Simulation summary

crystal; case; theory; remark; log10 uptake-rate ratio, Co(0001) over HfO₂, at 550 °C (lower bound); upper bound on log10 of the uptake-rate ratio, Co(0001) to HfO₂, at 550 °C
bare Co(0001) vs. a-HfO₂ (6.7 OH/nm²); initial uptake of MoO2Cl2 with no inhibitor, precursor at 10 Pa; transition-state theory on optB88-vdW//r2SCAN+rVV10 (no better than guessing on published processes); "r2SCAN+rVV10 missed its lab check on sticking probabilities; first steps on ideal surfaces, not a film's selectivity; one patch of a glass that a learned potential made; the limits are for a further step that takes 1 s or no time; this approach missed its lab check on selectivity; uptake on Co(0001) may be too high"; -1.4; 0.1